With r2SCAN with spin–orbit coupling, we obtain for Ni6PtSb (space group Fm-3m) a spin magnetisation of 0.44 T.
With r2SCAN with spin–orbit coupling, we obtain for cubic K2MnVF6 (space group Fm-3m, #225) a spin magnetisation of 0.16 T.
Calculations on KCuAsO4 (space group I-4) with r2SCAN with spin–orbit coupling yield a spin magnetisation of 0.10 T.
Calculations on cubic SnV4Se8 (space group F-43m, #216) with r2SCAN with spin–orbit coupling yield a spin magnetisation of 0.31 T.
With r2SCAN with spin–orbit coupling, we obtain for tetragonal LaGdV2O8 (space group I-4m2, #119) a spin magnetisation of 0.47 T.
Calculations on cubic ZrVCo4 (space group F-43m, #216) with r2SCAN with spin–orbit coupling yield a spin magnetisation of 1.07 T.
With r2SCAN with spin–orbit coupling, we obtain for monoclinic Fe5Ni5Cu2 (space group C2/m, #12) a spin magnetisation of 1.55 T.
With r2SCAN with spin–orbit coupling, we obtain for cubic Co24Al5 (space group I-43m, #217) a spin magnetisation of 1.50 T.
Calculations on ScNi4Ag (space group F-43m) with r2SCAN with spin–orbit coupling yield a spin magnetisation of 0.20 T.
Calculations on cubic Co2IrGa (space group F-43m, #216) with r2SCAN with spin–orbit coupling yield a spin magnetisation of 0.84 T.
Calculations on monoclinic Fe4NiPd3 (space group C2/m, #12) with r2SCAN with spin–orbit coupling yield a spin magnetisation of 1.54 T.
With r2SCAN with spin–orbit coupling, we obtain for K6EuBr8 (space group Fm-3m) a spin magnetisation of 0.15 T.